Compound; Space group; System; Method; Remark; Result
scandium trialuminide; Pm3̄m, no. 221; Clᵢ defect, additional low-energy Cl_i geometry, neighbours Al ×3 and Sc ×1, nearest pristine-lattice Al site at 1.67 Å; DFT (r2SCAN); not checked against measurements; "relative energy (above r2SCAN's most stable site, which has Cl next to 4 Al and 2 Sc, host Al displaced off the lattice sites; without zero-point energy) 0.05 eV"
Mo3Al; Pm-3n; interstitial H, another low site, H next to 4 Mo, 1.75 Å from the nearest ideal Mo site; RPBE on rescaled r2SCAN geometries; not checked against measurements; energy relative to the most stable r2SCAN site (H with 3 Mo and 1 Al neighbors) excluding zero-point energy 0.04 eV